Calculated properties

Crystal	Symmetry	System	Theory	Remark	Result
4H-SiC	P63mc	Ga on Si's site next to a vacancy of Si, on the hexagonal site of Si and the hexagonal site of Si, net spin 1 μB at charge 0 and 2 μB at charge -1, in a metastable form at charge -1	r²SCAN + one-dimensional multiphonon theory with HSE06 coupling	the same atoms are lower as another defect; may be a broken-symmetry spin state; the spin is unsure; the pair isn't bound at some charges; other routes probably dominate; such values missed their lab check badly, and real capture can be far faster	direct nonradiative multiphonon hole capture cross section at T = 300 K, initial charge state -1 2.6e-14 cm²
low quartz (O$_2$Si)	-	(Zr$_{Si}$–H$_{i}$) defect complex, N↑ − N↓ equivalent to 1 μB at q = 0 and 0 μB at q = -1, higher-lying local minimum at q = 0	r²SCAN + one-dimensional multiphonon theory with HSE06 coupling	one charge is never the lowest (negative U); one vibration describes it poorly; depends on where the coupling is taken; such values missed their lab check badly, and real capture can be far faster	direct multiphonon-emission cross section for conduction-band electron capture at 300 K, q = 0 4.4e-14 cm²
α-Al$_2$O$_3$	R$\bar{3}$c	As$_{Al}$, μ$_{tot}$(q = -2) = 0 μB, μ$_{tot}$(q = -3) = 1 μB	DD-r²SCAN + one-dimensional multiphonon theory with HSE06 coupling	one charge is never the lowest (negative U); the carrier changes its orbital on the way; from an extrapolated curve; such values missed their lab check badly, and real capture can be far faster	direct multiphonon-emission cross section for conduction-band electron capture at 300 K, q = -2 1.2e-20 cm²
beta-N$_4$Si$_3$	-	(Al$_{Si}$–Si$_{N}$) defect complex, N site surrounded by 3 Si atoms averaging 1.73 Å away, m$_{tot}$(q = 0) = 0 μB, m$_{tot}$(q = -1) = 1 μB, q = -1 not in its ground-state configuration	r²SCAN + one-dimensional multiphonon theory with HSE06 coupling	one charge is never the lowest (negative U); the pair isn't bound at some charges; the carrier changes its orbital on the way; from an extrapolated curve; near or past the s-wave limit, so it only shows fast capture; such values missed their lab check badly, and real capture can be far faster	direct multiphonon-emission cross section for conduction-band electron capture at 300 K, q = 0 7.6e-14 cm²
AsGa	-	Ta$_{Ga}$, μ$_{tot}$(q = +2) = 0 μB, μ$_{tot}$(q = +1) = 1 μB	r²SCAN + one-dimensional multiphonon theory with HSE06 coupling	other routes probably dominate; such values missed their lab check badly, and real capture can be far faster	direct nonradiative multiphonon hole capture cross section at T = 300 K, initial charge state +1 3.1e-19 cm²
anatase O$_2$Ti	I4$_1$/amd	Zn$_{Ti}$, μ$_{tot}$(q = +1) = 1 μB, μ$_{tot}$(q = 0) = 0 μB	DD-r²SCAN + one-dimensional multiphonon theory with HSE06 coupling	the same atoms are lower as another defect; the host also self-traps holes; from an extrapolated curve; such values missed their lab check badly, and real capture can be far faster	direct nonradiative multiphonon hole capture cross section at T = 300 K, initial charge state 0 1e-14 cm²
antiferrodistortive O$_3$SrTi	-	Ag$_{Ti}$, μ$_{tot}$(q = -1) = 2 μB, μ$_{tot}$(q = -2) = 1 μB	HISS + one-dimensional multiphonon theory with HSE06 coupling	depends on the cell's size; may include a distortion of the host itself; other routes probably dominate; depends on where the coupling is taken; such values missed their lab check badly, and real capture can be far faster	direct nonradiative multiphonon hole capture cross section at T = 300 K, initial charge state -2 1.9e-17 cm²
InGaZnO4	P2/m	N on O's site next to a vacancy of Zn, with its cations ordered, on the O site with 2 Ga + 2 Zn neighbours at a mean 2.03 Å, net spin 0 μB at charge -1 and 1 μB at charge -2, in a metastable form at charge -1	HSE06 + one-dimensional multiphonon theory	one charge is never the lowest (negative U); a lower electronic state was found; near or past the s-wave limit, so it only shows fast capture; such values missed their lab check badly, and real capture can be far faster	direct nonradiative multiphonon hole capture cross section at T = 300 K, initial charge state -2 1.6e-13 cm²; direct nonradiative multiphonon hole capture cross section at T = 150 K, initial charge state -2 3.4e-13 cm²; direct nonradiative multiphonon hole capture cross section at T = 450 K, initial charge state -2 9.8e-14 cm²; nonradiative hole capture coefficient at 300 K, direct multiphonon emission, for a centre initially in charge state -2 1.3e-06 cm³/s; activation energy of the hole capture cross section near 300 K for charge state -2 -0.03 eV
OZn	-	(N$_{O}$–V$_{Zn}$) defect complex, μ$_{tot}$(q = -1) = 2 μB, μ$_{tot}$(q = -2) = 1 μB	r²SCAN + one-dimensional multiphonon theory with HSE06 coupling	one charge is never the lowest (negative U); from an extrapolated curve; other routes probably dominate; depends on where the coupling is taken; such values missed their lab check badly, and real capture can be far faster	direct nonradiative multiphonon hole capture cross section at T = 300 K, initial charge state -2 6.9e-16 cm²
baddeleyite-type HfO$_2$	-	(Mg$_{Hf}$–H$_{i}$) defect complex, N↑ − N↓ equivalent to 1 μB at q = -2 and 0 μB at q = -3, higher-lying local minimum at q = -2	HSE06 + one-dimensional multiphonon theory	one charge is never the lowest (negative U); the pair isn't bound at some charges; one vibration describes it poorly; the host also self-traps holes; other routes probably dominate; such values missed their lab check badly, and real capture can be far faster	direct nonradiative multiphonon hole capture cross section at T = 300 K, initial charge state -3 8e-20 cm²; direct nonradiative multiphonon hole capture cross section at T = 150 K, initial charge state -3 5.3e-20 cm²; direct nonradiative multiphonon hole capture cross section at T = 450 K, initial charge state -3 2.4e-19 cm²; nonradiative hole capture coefficient at 300 K, direct multiphonon emission, for a centre initially in charge state -3 5.3e-13 cm³/s; activation energy of the hole capture cross section near 300 K for charge state -3 0.05 eV
AlN	-	(Si$_{Al}$–V$_{N}$) defect complex, μ$_{tot}$(q = -2) = 0 μB, μ$_{tot}$(q = -3) = 1 μB	r²SCAN + one-dimensional multiphonon theory with HSE06 coupling	one charge is never the lowest (negative U); one vibration describes it poorly; such values missed their lab check badly, and real capture can be far faster	direct multiphonon-emission cross section for conduction-band electron capture at 300 K, q = -2 4.8e-22 cm²
MgO	-	C$_{O}$, μ$_{tot}$(q = +1) = 3 μB, μ$_{tot}$(q = 0) = 2 μB	HISS + one-dimensional multiphonon theory with HSE06 coupling	the carrier changes its orbital on the way; such values missed their lab check badly, and real capture can be far faster	direct nonradiative multiphonon hole capture cross section at T = 300 K, initial charge state 0 1.6e-20 cm²
monoclinic O$_2$Zr	P2$_1$/c	Zr$_{i}$, N↑ − N↓ equivalent to 0 μB at q = 0 and 1 μB at q = -1, higher-lying local minimum at q = 0	HSE06 + one-dimensional multiphonon theory	the carrier changes its orbital on the way; one vibration describes it poorly; from an extrapolated curve; such values missed their lab check badly, and real capture can be far faster	direct multiphonon-emission cross section for conduction-band electron capture at 300 K, q = 0 4.9e-16 cm²; direct multiphonon-emission cross section for conduction-band electron capture at 150 K, q = 0 2.7e-17 cm²; direct multiphonon-emission cross section for conduction-band electron capture at 450 K, q = 0 1.3e-15 cm²; C$_n$ (300 K, direct multiphonon capture, defect charge q = 0 before capture) 3.3e-09 cm³/s; activation energy of the electron capture cross-section near 300 K, charge state 0 0.08 eV
Si	-	(C$_{Si}$–Sb$_{Si}$) defect complex, μ$_{tot}$(q = +1) = 0 μB, μ$_{tot}$(q = 0) = 1 μB	HISS + one-dimensional multiphonon theory with HSE06 coupling	the pair isn't bound at some charges; the carrier changes its orbital on the way; from an extrapolated curve; near or past the s-wave limit, so it only shows fast capture; such values missed their lab check badly, and real capture can be far faster	direct multiphonon-emission cross section for conduction-band electron capture at 300 K, q = +1 2.9e-13 cm²
HfO$_4$Zr	Pc	N$_{O}$, O site, CN = 2 Hf + 2 Zr, ⟨d⟩ = 2.19 Å, M = 1 μB (q = +4) and 0 μB (q = +3)	DD-r²SCAN + one-dimensional multiphonon theory with HSE06 coupling	it has rearranged away from the named sites; one charge is never the lowest (negative U); the host also self-traps holes; from an extrapolated curve; the repulsion is overstated; such values missed their lab check badly, and real capture can be far faster	direct nonradiative multiphonon hole capture cross section at T = 300 K, initial charge state +3 5.8e-19 cm²
wurtzite GaN	P63mc	vacancy of Ga next to interstitial F, net spin 1 μB at charge +1 and 2 μB at charge 0	DD-r²SCAN + one-dimensional multiphonon theory with HSE06 coupling	the spin is unsure; may be a broken-symmetry spin state; the same atoms are lower as another defect; such values missed their lab check badly, and real capture can be far faster	direct nonradiative multiphonon hole capture cross section at T = 300 K, initial charge state 0 2.4e-17 cm²